Crystal, Space group, Theory, Bulk modulus K [GPa]
AuSnBi, P3m1, PET-OMat-S (machine-learned potential), 42
IrNiCu, "I4mm, #107", PBEsol, 243